First-principles data

We ran r2SCAN on HSE06 geometries on F on O's site next to a vacancy of Y in cubic Y2O3 (Ia-3) (charge -1, spin 1/2, on the Y site with 6 O at a mean 2.28 Å, about C1 symmetry, nucleus: Y with 6 O at 2.11 to 2.40 Å, 2.4 Å from the atom with the most spin) (remark: this charge is never the stable one; the isotropic part lacks core polarization) and found that its isotropic part of the ⁸⁹Y hyperfine tensor is 5.33 MHz and its axial component b of the ⁸⁹Y hyperfine tensor (where A∥ = a + 2b) is -0.89 MHz.